Simulation summary

## LiAuS (Cmme)
r²SCAN results
mean high-frequency relative permittivity: 5.948
isotropically averaged refractive index n(λ → ∞): 2.439

## Be2Zn2Se3S (Cm)
r²SCAN+D3(BJ)-ATM results
mean high-frequency relative permittivity: 5.798
isotropically averaged refractive index n(λ → ∞): 2.408

## scheelite SrWO4 (I41/a)
SOGGA results
mean high-frequency relative permittivity: 3.574
isotropically averaged refractive index n(λ → ∞): 1.891
double refraction (n_e − n_o): 0.013
measured: refractive index 1.8678 (scheelite, single crystal, at 808 nm, along c, minimum deviation prism)

## chalcopyrite ZnSiP2 (I-42d), under 10 GPa pressure
PBEsol results
remark: doubtful
mean high-frequency relative permittivity: 10.79
isotropically averaged refractive index n(λ → ∞): 3.285
measured: ZnSiP2 (I-42d) at ambient pressure: electronic permittivity 9.4 (in the basal plane), refractive index 3.31 (at 600 nm, in the basal plane, 300 K)

## Tl2YLaTe3S (Pm)
r²SCAN results
mean high-frequency relative permittivity: 7.872
isotropically averaged refractive index n(λ → ∞): 2.806

## Y4SrBa2O9 (R3)
PBEsol results
mean high-frequency relative permittivity: 4.162
isotropically averaged refractive index n(λ → ∞): 2.040
double refraction (n_e − n_o): 0.019

## Ba2PtO4 (Pbam)
PBEsol results
remark: doubtful
mean high-frequency relative permittivity: 6.359
isotropically averaged refractive index n(λ → ∞): 2.522

## AgCsC2 (P42/mmc)
r²SCAN results
mean high-frequency relative permittivity: 3.118
isotropically averaged refractive index n(λ → ∞): 1.766
double refraction (n_e − n_o): -0.195

## InLi2LaO4 (P-3m1)
PBEsol results
mean high-frequency relative permittivity: 3.869
isotropically averaged refractive index n(λ → ∞): 1.967
double refraction (n_e − n_o): -0.362

## TiSnO4 (I41md)
PBEsol results
mean high-frequency relative permittivity: 5.991
isotropically averaged refractive index n(λ → ∞): 2.448
double refraction (n_e − n_o): 0.175

## BeCd2O3 (Imm2), on the lattice of BeMg2O3
LDA results
remark: doubtful
mean high-frequency relative permittivity: 5.468
isotropically averaged refractive index n(λ → ∞): 2.338

## TlNa2PS4 (I-42m)
LDA results
mean high-frequency relative permittivity: 5.124
isotropically averaged refractive index n(λ → ∞): 2.264
double refraction (n_e − n_o): 0.140